Q: What does r2SCAN give for a Zn atom (bonded to 4 O; to 5 O without the defect; 3.75 Å from the defect) at an O vacancy holding one H (charge -1; as H on metal; the missing O was bonded to 2 In and 2 Zn; nearest metals Zn at 1.9 Å, In at 2.1 Å, In at 2.3 Å, Zn at 2.7 Å and Zn at 3.2 Å) in amorphous In-Zn-O with In:Zn = 1:2 (remark: not checked against measurements; a learned potential made the glass; it may ionize in a larger cell; metals trap two of the electrons, and in HSE06 such forms are almost never as stable as charge +1; without the cell's charged background, about 0.2 eV higher per unit of positive charge; with the core hole its sign may differ)?
A: The Zn 1s binding energy shift without final-state effects, relative to the Zn average in the defect-free film is -0.07 eV and the Zn 1s binding energy shift without final-state effects, relative to the same atom in the absence of the defect is 0.17 eV.